[r2SCAN+D3(BJ)] 4Hc-TaSe2 [P63mc]: formation energy per atom = -0.9 eV/atom
[rev-vdW-DF2] ScMnSe₃ [C2/m, no. 12]: formation energy per atom = -0.8 eV/atom
[DFT-PBEsol] Ga₇AlN₂As₆ [R3, no. 146]: formation energy per atom = -0.2 eV/atom
[DFT-r2SCAN] RuCo₁₁ [Pmm2, no. 25] (remark: doubtful: it includes the strain energy of another functional's geometry): formation energy per atom = 0.1 eV/atom
[DFT-PBE] ScPb2SbO6 [Fm-3m]: formation energy per atom = -1.8 eV/atom
[DFT-r2SCAN] Mg₅Zn₂O₇ [C2/m, no. 12]: formation energy per atom = -2.6 eV/atom
[DFT-PBEsol] HfWC [P3m1]: formation energy per atom = -0.5 eV/atom
[DFT (LDA)] MoSeS [P-6m2, no. 187] (remark: doubtful: it includes the strain energy of another functional's geometry): formation energy per atom = -0.9 eV/atom
[DFT-PBE] DyBi₂O₄Cl [P4/mmm, no. 123]: formation energy per atom = -2.0 eV/atom
[DFT (LDA)] LaScAl₂O₆ [I-42m, no. 121] (remark: doubtful: it includes the strain energy of another functional's geometry): formation energy per atom = -3.5 eV/atom
[WC] Sr₂PbTiO₆ [P4mm, no. 99] (remark: doubtful: it includes the strain energy of another functional's geometry): formation energy per atom = -2.4 eV/atom
[MACE-MPA-0 (machine-learned potential)] Li₈SiO₆ [P6₃cm, no. 185]: formation energy per atom = -2.3 eV/atom